| Formula | Case | Method | Remark | Bader atomic charge q(Cl) in the electronic ground state [e] | net Bader charge of the core-ionized chlorine atom, core-hole charge included [e] | Core-hole-induced increase in the adsorbate's Bader electron count (overestimates CT) |
|---|---|---|---|---|---|---|
| amorphous SiO2 bearing 4.1 OH groups per square nanometer | Cl atom (bonded to Ta; Cl-Ta 2.26 Å) of intact adsorbed TaCl5, coverage = 0.69/nm2 | r2SCAN on r2SCAN+rVV10 geometries | one small patch, and a learned potential made the glass; the surface is metastable, as it has a lower form | -0.47 | 0.13 | 0.10 |